Computed values

Crystal  Symmetry  Functional  Density of electronic states g(E) within roughly 0.4 eV on either side of the Fermi level [states/eV per atom]
cubic YB6 (yttrium hexaboride)  #221  r2SCAN  0.115